First-principles data

compound & case & method & remark & result \\
\hline
amorphous SiO$_{2}$ with 4.1×10¹⁴ OH/cm² & reaction Ru(tmm)(CO)3 → Ru(tmm)(CO)2* + CO (Ru(tmm)(CO)3 = tricarbonyl(trimethylenemethane)ruthenium) at a full inhibitor layer of butanoic acid (bound by nPrCOOH + OH* → C4H7O2* + H2O; 3.4 per nm²), less one molecule per cell,, 1.45 nm² slab cell, gas phase at 10 Pa & transition-state theory on optB88-vdW//r2SCAN+rVV10 & not checked against measurements; an unconfirmed saddle; one patch of a glass that a learned potential made; the slab has a lower form; with estimated vibrations & log₁₀ of the net reaction rate per surface site (s⁻¹) at 150 °C, side reactions ignored -11.1; log₁₀ of the net reaction rate per surface site (s⁻¹) at 250 °C, side reactions ignored -9.3; log₁₀ of the net reaction rate per surface site (s⁻¹) at 350 °C, side reactions ignored -8.0 \\
NH$_{2}$/NH-terminated amorphous Si$_{3}$N$_{4}$ (4.3 NH$_{2}$/nm², 4.3 NH/nm²) & reaction AcOH → OAc* + H* (by O-H scission, opening one of the surface's Si-N bonds; AcOH = acetic acid), 1.16 nm² slab cell, gas phase at 10 Pa & transition-state theory on optB88-vdW//r2SCAN+rVV10 & r2SCAN+rVV10 missed its lab check on sticking probabilities; its edge-sharing tetrahedra may be unusually reactive; one patch of a glass that a learned potential made; the product can fall back, so it assumes a further step that takes 1 s; the slab has a lower form; with estimated vibrations & log₁₀ of the net reaction rate per surface site (s⁻¹) at 150 °C, side reactions ignored 1.0; log₁₀ of the net reaction rate per surface site (s⁻¹) at 250 °C, side reactions ignored -1.8; log₁₀ of the net reaction rate per surface site (s⁻¹) at 350 °C, side reactions ignored -3.8; log₁₀ of the net reaction rate per surface site (s⁻¹) at 450 °C, side reactions ignored -5.2 \\